Simulation summary

r²SCAN run on In2AlS4 (space group #227) finished: bulk modulus B0 = 75 GPa
phonons at Γ and the response to a field (r²SCAN+rVV10) run on GeAsP (space group Pbam), temperature: 900, bands: hse06, carriers: holes, doping: 19 finished: total (electronic + ionic) dielectric constant passed to AMSET = 12.3, polar phonon effective energy ħω_eff = 34 meV
HSE06 with independent particles, at long wavelengths run on MnAl3Sb3Se (space group #160) finished: static-limit birefringence Δn(0) at the HSE06 independent-particle level = 0.019, long-wavelength refractive index (HSE06-IPA) = 2.88
time-dependent r²SCAN run on Ba3Al7Si16 (space group #218) finished: main peak position of the TDDFT energy-loss function = 14.4 eV
G0W0@r²SCAN run on Rb2KBi3O9 (space group P4/mmm) finished: reduction in band dispersion at EF by G₀W₀ corrections to r²SCAN = -3 %, occupied quasiparticle bandwidth from one-shot GW on r2SCAN = 12.64 eV, quasiparticle renormalization factor Z at EF from G₀W₀ on top of r²SCAN = 0.51
HSE run on SrCu2S2 (space group #164) finished: calculated band gap = 2.17 eV
r²SCAN run on In2ON (space group P4/mmm) finished: calculated band gap = 0.00 eV
r²SCAN+rVV10 run on Na2SnBi (space group #123) finished: bulk modulus B0 = 34 GPa